First-principles data

The reaction HfCp(NMe2)3 → C11H22HfN3* + H* (by C-H scission; HfCp(NMe2)3 = (cyclopentadienyl)tris(dimethylamido)hafnium) at a full inhibitor layer of butanoic acid (bound by nPrCOOH → C4H7O* + O* + ½ H2; 4.0 per nm²) on bare (110) face of tungsten (supercell area of 1.48 nm²) was studied in r2SCAN+rVV10, where its transition-state Bader charge of the reacting W atom equals 0.78 e, its transition-state Bader charge of the reacting C atom equals 0.57 e and its transition-state Bader charge of the reacting H atom equals -0.28 e.